compound & case & theory & remark & Si 2p chemical shift relative to the same atom in the absence of the defect [eV] & Si 2p core-level shift in the initial-state approximation, with respect to the same atom in the absence of the defect [eV] & final-state contribution to the Si 2p core-level shift relative to the same atom without the defect [eV] \\
\hline
(001)Si/SiO$_2$ structure (model no. 3) & Si atom (bonded to 1 O at 1.64 Å and 3 Si at 2.33 to 2.35 Å; 3.0 Å from the defect's centre; 2.4 Å into the Si from the interface) at a regular Si-Si bond with added H (charge -1; 0.5 Å into the Si from the interface) in a stack & PBEsol ΔSCF on HSE06 geometries & atoms' shifts narrowly missed their lab check; one small model of the interface; the passivant doesn't stay bonded at the defect; the named bond stays whole, and another breaks; the frozen core made Si's shifts 12% too large in test molecules & -0.27 & -0.26 & -0.01 \\